First-principles data

[r2SCAN] GaGd3O6 in No. 36: site magnetic moment (max.) = 6.86 Bohr magnetons, μ_0M_s = 0.00 T, ferromagnetic stabilization energy relative to the lowest competing magnetic order = -3 meV per magnetic atom
[r2SCAN] Eu2Ti2O5S2 in I4/mmm (remark: the magnetic order is undecided): site magnetic moment (max.) = 6.16 Bohr magnetons, μ_0M_s = 0.83 T, magnitude of the spin polarization at the Fermi level = 98 %, ferromagnetic stabilization energy relative to the lowest competing magnetic order = 0.0 meV per magnetic atom